Simulation summary

crystal, symmetry, case, method, remark, result
palladium triphosphide, Im-3, "Se substitutional on P (SeP), substitution level 1/24", LDA, -, density of states within about 0.4 eV of the Fermi level 0.392 states/eV per atom
Ti2NbRu3, P4/mmm, -, r2SCAN+rVV10, -, density of states within about 0.4 eV of the Fermi level 0.574 states/eV per atom
CuInSn2, P4/mmm, "Ga substituting for In, 25% Ga", PBEsol+SOC, "doubtful: the k-mesh, or the interpolation on it, may be too coarse", density of states within about 0.4 eV of the Fermi level 0.413 states/eV per atom
Mo2CrRuN4, P3m1, "neutral Ru vacancy defect (VRu), cell size N_atoms = 32", r2SCAN-L, -, density of states within about 0.4 eV of the Fermi level 0.530 states/eV per atom
Zr3Fe2Ir, P4/mmm, -, PBEsol, -, density of states within about 0.4 eV of the Fermi level 0.678 states/eV per atom; spin polarisation near the Fermi level 30.71 %; largest spin moment on one atom 0.745 μB
Mo6BiSe8, R-3, "P substituting for Se (4-fold site), 1 in 16", GFN1-xTB (tight binding), "doubtful: the cells may differ in a second way, such as a distortion that only some of them made, so their differences needn't come from the stated change", density of states within about 0.4 eV of the Fermi level 0.657 states/eV per atom
VCoNi3Si7, Amm2, -, r2SCAN+SOC, -, density of states within about 0.4 eV of the Fermi level 0.343 states/eV per atom
YPt9Ga2, P4/mmm, "neutral H interstitial, 24-atom cell", HSE06, -, density of states within about 0.4 eV of the Fermi level 0.395 states/eV per atom
VMo4Ge3, C2/c, -, r2SCAN+SOC, -, density of states within about 0.4 eV of the Fermi level 0.582 states/eV per atom
Ti3Mn8Ga, P3m1, "Zr substitutional on Ti (ZrTi) (next to 12 Mn and 4 Ti), substitution level 1/9", r2SCAN, -, density of states within about 0.4 eV of the Fermi level 1.051 states/eV per atom
YGa6, P4/nbm, -, r2SCAN, -, density of states within about 0.4 eV of the Fermi level 0.140 states/eV per atom
Rh7Ga, Fm-3m, "Sn substitutional on Ga (SnGa), substitution level 1/4", optB86b-vdW, -, density of states within about 0.4 eV of the Fermi level 1.093 states/eV per atom
W5MoN6, P3m1, -, r2SCAN+SOC, -, density of states within about 0.4 eV of the Fermi level 0.635 states/eV per atom
SrAl12, I4/mmm, "neutral Sr vacancy defect (VSr), cell size N_atoms = 52", PBEsol, -, density of states within about 0.4 eV of the Fermi level 0.420 states/eV per atom
Sr2Zn4Ga3Ge, C222, "neutral Ga vacancy defect (VGa) (4-fold site), cell size N_atoms = 30", HSE06, -, density of states within about 0.4 eV of the Fermi level 0.295 states/eV per atom
TaZn2, P63/mmc, -, MS-PBEl, "doubtful: the average over energy may be far from the value at the Fermi level itself, and can even change the other way", density of states within about 0.4 eV of the Fermi level 0.602 states/eV per atom
Pt7Ag5, P2/m, "neutral Ag-on-Pt antisite (next to 5 Ag and 7 Pt), 24-atom cell", r2SCAN+SOC, -, density of states within about 0.4 eV of the Fermi level 0.700 states/eV per atom
Ti5NbC3, C2/m, -, MS0, -, density of states within about 0.4 eV of the Fermi level 0.559 states/eV per atom
D011 nickel trialuminide, -, "Hg substitutional on Al (HgAl) (3-fold site), substitution level 1/24", HSE06, -, density of states within about 0.4 eV of the Fermi level 0.247 states/eV per atom
ZrV6Sn4, C2/m, -, r2SCAN, -, density of states within about 0.4 eV of the Fermi level 0.569 states/eV per atom
ZrMnZn4, F-43m, "neutral Mn on the Zn site (MnZn), cell size N_atoms = 24", PBEsol, -, density of states within about 0.4 eV of the Fermi level 0.540 states/eV per atom; spin polarisation near the Fermi level -76.75 %; net spin moment of the cell 8.997 μB; largest spin moment on one atom 2.715 μB
YSc2Zn, P4/mmm, "Mg substitutional on Zn (MgZn), substitution level 1/8", r2SCAN+rVV10, -, density of states within about 0.4 eV of the Fermi level 1.170 states/eV per atom
Mn2SnS4, Cmmm, "P substitutional on S (PS) (5-fold site), substitution level 1/16", PBEsol, -, density of states within about 0.4 eV of the Fermi level 0.332 states/eV per atom; net spin moment of the cell 0.000 μB; largest spin moment on one atom 4.054 μB
Zr4C2PSe, P-6m2, -, r2SCAN, -, density of states within about 0.4 eV of the Fermi level 0.333 states/eV per atom